1. CrCl3, sheet: SCAN maximum site-projected spin moment 2.711 μB
2. LaFe3B4O12 (space group R32), +1.5% (0001) biaxial strain, out-of-plane dimension fixed: PBEsol (remark: not the ground state) maximum site-projected spin moment 4.059 μB, E(ε) − E(0) 6.142 meV atom⁻¹, avg. in-plane stress (+ = tension) 6.739 GPa